First-principles data

- BaCaO12Sr2Zr4 [Imm2]: PBEsol avg. distance from Ca to its 12 NNs 2.934 Å
- CaLi4Nb4O14Sr [Amm2]: PBEsol avg. distance from Ca to its 12 NNs 2.730 Å